Computed values

amorphous InGaZnO4 of low density (5.24 g/cm³), O atom (bonded to 2 In, 1 Ga and 1 Zn; to 2 In and 1 Ga without the defect; 3.64 Å from the defect) at an O vacancy holding two H (charge +2; as one H on metal and a hydroxyl; the missing O was bonded to 2 Ga and 2 Zn; nearest metals Ga at 1.8 Å, Ga at 1.9 Å, Zn at 2.6 Å, Zn at 3.4 Å and Zn at 3.6 Å)
functional: LAK on r2SCAN geometries
remark: such values missed their lab check; a learned potential made the glass; includes a lasting rearrangement of the glass
quadrupole coupling C_Q of ¹⁷O: -3.41 MHz